Relaxed structures from a DFT study of atomic H adsorbed on Al/Ir-terminated IrAl(110) precovered with 4.9 I per nm²

They can include metastable forms and reference structures, such as a clean host or a free molecule. Learned potentials proposed many of the starting structures, and made any amorphous part.

A slab (Al32HI5Ir32), relaxed in rev-vdW-DF2 with the first 32 atoms held:
70
Lattice="10.4141 0 0 -3.4714 9.8185 0 0 0 22.5" pbc="T T F"
Ir 0.868 1.227 6
Al 3.471 1.227 6
Ir 6.075 1.227 6
Al 8.678 1.227 6
Al 0 3.682 6
Ir 2.603 3.682 6
Al 5.207 3.682 6
Ir 7.81 3.682 6
Ir -0.868 6.136 6
Al 1.736 6.136 6
Ir 4.339 6.136 6
Al 6.943 6.136 6
Al -1.736 8.591 6
Ir 0.868 8.591 6
Al 3.471 8.591 6
Ir 6.075 8.591 6
Al 0 0 8.126
Ir 2.603 0 8.126
Al 5.207 0 8.126
Ir 7.81 0 8.126
Ir -0.868 2.455 8.126
Al 1.736 2.455 8.126
Ir 4.339 2.455 8.126
Al 6.943 2.455 8.126
Al -1.736 4.909 8.126
Ir 0.868 4.909 8.126
Al 3.471 4.909 8.126
Ir 6.075 4.909 8.126
Ir -2.603 7.364 8.126
Al 0 7.364 8.126
Ir 2.603 7.364 8.126
Al 5.207 7.364 8.126
Ir 0.859 1.235 10.218
Ir 6.075 1.216 10.229
Ir 2.609 3.669 10.224
Ir 7.829 3.675 10.22
Ir -0.862 6.129 10.207
Al 1.752 6.126 10.238
Ir 4.373 6.116 10.212
Al -1.737 8.602 10.24
Ir 0.884 8.588 10.209
Ir 6.071 8.594 10.22
Al 3.469 1.225 10.272
Al 8.668 1.211 10.278
Al 0.017 3.688 10.27
Al 5.225 3.663 10.286
Al 6.964 6.131 10.266
Al 3.477 8.581 10.277
Ir -0.823 2.44 12.321
Ir 4.435 2.352 12.31
Ir 0.982 4.898 12.284
Ir 6.114 4.936 12.323
Ir 2.675 7.248 12.283
Ir -2.506 7.357 12.27
Ir -0.802 9.732 12.279
Ir 4.407 9.715 12.333
Al 0.04 7.336 12.381
Al -0.002 0.043 12.467
Al 1.743 2.421 12.544
Al 7.003 2.42 12.469
Al 3.569 4.82 12.452
Al -1.662 4.872 12.522
Al 5.263 7.33 12.468
Al 1.782 9.754 12.54
H 9.275 2.689 13.89
I 1.391 6.365 14.668
I -2.065 8.846 14.672
I 6.975 0.23 14.914
I 3.469 2.755 14.868
I 6.991 4.768 14.921

A slab (Al32HI5Ir32), relaxed in rev-vdW-DF2 with the first 32 atoms held:
70
Lattice="10.4141 0 0 -3.4714 9.8185 0 0 0 22.5" pbc="T T F"
Ir 0.868 1.227 6
Al 3.471 1.227 6
Ir 6.075 1.227 6
Al 8.678 1.227 6
Al 0 3.682 6
Ir 2.603 3.682 6
Al 5.207 3.682 6
Ir 7.81 3.682 6
Ir -0.868 6.136 6
Al 1.736 6.136 6
Ir 4.339 6.136 6
Al 6.943 6.136 6
Al -1.736 8.591 6
Ir 0.868 8.591 6
Al 3.471 8.591 6
Ir 6.075 8.591 6
Al 0 0 8.126
Ir 2.603 0 8.126
Al 5.207 0 8.126
Ir 7.81 0 8.126
Ir -0.868 2.455 8.126
Al 1.736 2.455 8.126
Ir 4.339 2.455 8.126
Al 6.943 2.455 8.126
Al -1.736 4.909 8.126
Ir 0.868 4.909 8.126
Al 3.471 4.909 8.126
Ir 6.075 4.909 8.126
Ir -2.603 7.364 8.126
Al 0 7.364 8.126
Ir 2.603 7.364 8.126
Al 5.207 7.364 8.126
Ir 0.858 1.243 10.201
Ir 6.052 1.233 10.216
Al 8.661 1.243 10.231
Ir 2.593 3.683 10.234
Ir 7.79 3.709 10.215
Ir -0.873 6.137 10.227
Ir 4.326 6.147 10.216
Al -1.734 8.593 10.239
Ir 0.873 8.588 10.219
Ir 6.058 8.599 10.199
Al 3.466 1.228 10.271
Al -0.012 3.69 10.276
Al 5.182 3.701 10.299
Al 1.722 6.125 10.285
Al 6.93 6.145 10.274
Al 3.462 8.612 10.273
Ir 2.481 0.038 12.27
Ir 7.737 0.13 12.28
Ir 4.199 2.497 12.319
Ir 9.397 2.497 12.268
Ir 0.735 4.956 12.333
Ir 5.971 5.038 12.336
Ir 2.554 7.421 12.337
Ir 7.728 7.475 12.271
Al 10.356 0.049 12.382
Al 6.808 2.546 12.397
Al 1.638 2.486 12.513
Al 3.402 4.966 12.523
Al 8.61 4.964 12.549
Al 0.013 7.383 12.458
Al 5.122 7.448 12.457
Al 5.156 0.003 12.564
H 2.903 7.218 13.913
I 8.994 1.011 14.658
I -1.407 8.364 14.655
I 4.763 1.595 14.878
I 1.419 4.246 14.908
I 6.999 4.818 14.893

A slab (Al32HI5Ir32), relaxed in rev-vdW-DF2 with the first 32 atoms held:
70
Lattice="10.4141 0 0 -3.4714 9.8185 0 0 0 22.5" pbc="T T F"
Ir 0.868 1.227 6
Al 3.471 1.227 6
Ir 6.075 1.227 6
Al 8.678 1.227 6
Al 0 3.682 6
Ir 2.603 3.682 6
Al 5.207 3.682 6
Ir 7.81 3.682 6
Ir -0.868 6.136 6
Al 1.736 6.136 6
Ir 4.339 6.136 6
Al 6.943 6.136 6
Al -1.736 8.591 6
Ir 0.868 8.591 6
Al 3.471 8.591 6
Ir 6.075 8.591 6
Al 0 0 8.126
Ir 2.603 0 8.126
Al 5.207 0 8.126
Ir 7.81 0 8.126
Ir -0.868 2.455 8.126
Al 1.736 2.455 8.126
Ir 4.339 2.455 8.126
Al 6.943 2.455 8.126
Al -1.736 4.909 8.126
Ir 0.868 4.909 8.126
Al 3.471 4.909 8.126
Ir 6.075 4.909 8.126
Ir -2.603 7.364 8.126
Al 0 7.364 8.126
Ir 2.603 7.364 8.126
Al 5.207 7.364 8.126
Ir 0.869 1.227 10.225
Ir 6.084 1.211 10.231
Ir 2.62 3.658 10.212
Ir 7.818 3.685 10.222
Ir -0.861 6.127 10.21
Al 1.758 6.123 10.229
Ir 4.372 6.122 10.193
Al -1.731 8.59 10.248
Ir 0.888 8.583 10.21
Ir 6.081 8.591 10.222
Al 3.481 1.216 10.279
Al 8.681 1.227 10.307
Al 0.006 3.678 10.267
Al 5.22 3.652 10.272
Al 6.969 6.139 10.277
Al 3.484 8.579 10.271
Ir 4.457 2.34 12.317
Ir -0.732 2.438 12.331
Ir 1.016 4.869 12.251
Ir 6.164 4.853 12.323
Ir 2.709 7.224 12.267
Ir -2.477 7.339 12.303
Ir -0.785 9.71 12.285
Ir 4.418 9.689 12.335
Al 3.61 4.82 12.441
Al 0.068 7.311 12.384
Al 0.001 0.01 12.453
Al 1.823 2.406 12.522
Al 7.028 2.416 12.475
Al 5.295 7.27 12.462
Al 1.789 9.736 12.547
Al -1.687 4.895 12.562
H 5.845 5.105 13.899
I 1.432 6.379 14.642
I -2.073 8.838 14.674
I 6.909 0.088 14.899
I 3.49 2.762 14.879
I 9.196 3.298 14.906

A slab (Al32I5Ir32), relaxed in rev-vdW-DF2 with the first 32 atoms held:
69
Lattice="10.4141 0 0 -3.4714 9.8185 0 0 0 22.5" pbc="T T F"
Ir 0.868 1.227 6
Al 3.471 1.227 6
Ir 6.075 1.227 6
Al 8.678 1.227 6
Al 0 3.682 6
Ir 2.603 3.682 6
Al 5.207 3.682 6
Ir 7.81 3.682 6
Ir -0.868 6.136 6
Al 1.736 6.136 6
Ir 4.339 6.136 6
Al 6.943 6.136 6
Al -1.736 8.591 6
Ir 0.868 8.591 6
Al 3.471 8.591 6
Ir 6.075 8.591 6
Al 0 0 8.126
Ir 2.603 0 8.126
Al 5.207 0 8.126
Ir 7.81 0 8.126
Ir -0.868 2.455 8.126
Al 1.736 2.455 8.126
Ir 4.339 2.455 8.126
Al 6.943 2.455 8.126
Al -1.736 4.909 8.126
Ir 0.868 4.909 8.126
Al 3.471 4.909 8.126
Ir 6.075 4.909 8.126
Ir -2.603 7.364 8.126
Al 0 7.364 8.126
Ir 2.603 7.364 8.126
Al 5.207 7.364 8.126
Ir 0.849 1.25 10.2
Ir 6.049 1.232 10.222
Al 8.655 1.244 10.243
Ir 2.595 3.687 10.225
Ir 7.798 3.705 10.222
Ir -0.881 6.139 10.217
Ir 4.332 6.143 10.225
Al -1.749 8.601 10.234
Ir 0.861 8.603 10.217
Ir 6.047 8.602 10.2
Al 3.459 1.234 10.266
Al -0.016 3.698 10.296
Al 5.192 3.693 10.3
Al 1.73 6.141 10.258
Al 6.933 6.146 10.266
Al 3.451 8.601 10.296
Ir 2.475 0.045 12.268
Ir 7.736 0.12 12.306
Ir 4.197 2.475 12.334
Ir 9.408 2.485 12.306
Ir 0.805 5.01 12.326
Ir 6.009 5.036 12.334
Ir 2.487 7.389 12.325
Ir 7.726 7.47 12.266
Al 10.357 0.041 12.385
Al 1.625 2.51 12.442
Al 6.813 2.546 12.397
Al -0.065 7.41 12.389
Al 5.118 7.45 12.442
Al 3.482 4.902 12.461
Al 5.162 0.009 12.556
Al 8.655 4.949 12.557
I 8.978 1.015 14.683
I 2.071 5.9 14.701
I -1.429 8.371 14.658
I 4.708 1.615 14.906
I 6.986 4.834 14.907
